Simulation summary

| formula | space group | case | functional | result |
|---|---|---|---|---|
| iron selenide (FeSe) | - | free-standing 2D crystal, +1% in-plane biaxial strain | PET-OMAD-S (machine-learned potential) | energy relative to the unstrained cell 1.915 meV/atom; mean in-plane stress, positive in tension 0.912 N/m |
| 4H-silicon carbide | P6_3mc, No. 186 | +3% isotropic strain within the (0001) plane | PET-OMAD-S+D3(BJ) (machine-learned potential) | energy relative to the unstrained cell 31.76 meV/atom; mean in-plane stress, positive in tension 15.74 GPa |